DFT-PBE predicts that a hexagonal CdS(10-10) slab (slab thickness = 14.6 Å) has an ionization energy of 5.95 eV. As measured, CdS (P63mc) has an ionisation energy of 7.21 eV.
PBE+D3(BJ) predicts that a Na3LiS4(11-20) slab (#187) (slab thickness = 4.3 Å) (remark: doubtful: it includes the strain energy of another functional's geometry) has a surface energy σ of 0.52 J/m^2.
DFT (LDA) predicts that a sheet of W2SSe3 (Pmn21) (1 layer) (remark: doubtful) has an electron affinity χ of 3.91 eV.
optB88-vdW gives Ta substituting for Re in cubic ReO3 (Pm-3m) (25% Ta) (remark: doubtful) a DOS within ~0.4 eV of E_F of 0.187 states/eV per atom.
r2SCAN+SOC gives Sb on the Si site in Co4SiGe3 (#146) (1 in every 4 substituted) (remark: doubtful: it includes the strain energy of another functional's geometry) a substitution energy E_sub of 2.00 eV.
DFT-PBEsol gives Pd2GeSi (#6) a formation energy per atom of -0.57 eV/atom.
PET-OMat-S (machine-learned potential) gives a NaCr2S4(110) slab (#10) (slab thickness = 9.0 Å) a surface energy σ of 0.40 J/m^2.
DFT-r2SCAN gives a FeB-type HfSi(100) slab (#62) (slab thickness = 10.3 Å) a DOS within ~0.2 eV of E_F of 0.481 states/eV per atom.
MACE-MPA-0 (machine-learned potential) gives a WC-type MoP(11-20) slab (slab thickness = 4.8 Å) a surface energy σ of 2.29 J/m^2.
DFT-PBEsol predicts that Ti on the Sc site (site 2 of 2) in Sc2InAlO6 (#146) (1 in every 8 substituted) has a unit cell dimension a of 5.224 Å, a unit-cell parameter c of 13.95 Å, a mean distance between the dopant and its 6 nearest neighbours of 2.069 Å and a relative variation of the volume per atom of -0.387 %.
DFT-PBE predicts that a TiSi(010) slab (#65) (slab thickness = 8.4 Å) has a mean nearest-neighbour (NN) spacing of 2.641 Å, a slab thickness between the outermost nuclei of 6.284 Å and a shortest nearest-neighbor distance of 2.640 Å.
DFT-r2SCAN gives a HCdOCl(11-20) slab (#186) (slab thickness = 7.3 Å) an electron affinity χ of 3.84 eV.